{"formula": "tantalum carbide", "sg": "Fm-3m, #225", "case": "vacancy-mediated Ru diffusion, replacing carbon, with a carbon-site vacancy as its partner", "xc": "r²SCAN", "remark": "this method missed its lab check", "extrinsic diffusion activation energy (fixed vacancy concentration) [eV]": 2.69}
{"formula": "NiAl", "sg": "Pm-3m", "case": "Mo migration by the vacancy mechanism, on Al's site, paired with a vacancy of Al", "xc": "r²SCAN", "remark": "this method missed its lab check", "extrinsic diffusion activation energy (fixed vacancy concentration) [eV]": 1.91}
{"formula": "Al3Sc", "sg": "Pm-3m", "case": "Ti migration by the vacancy mechanism, on Al's site, paired with a vacancy of Al", "xc": "optB86b-vdW on r²SCAN geometries", "remark": "the same calculation in r2SCAN missed its lab check; an upper bound", "extrinsic diffusion activation energy (fixed vacancy concentration) [eV]": 1.09}